First-principles data

Q: What does DFT (PBEsol) give for chalcopyrite CdGeAs₂ (I4̄2d) (-3% uniaxial strain along [110])?
A: The cell volume per atom is 25 A^3/atom.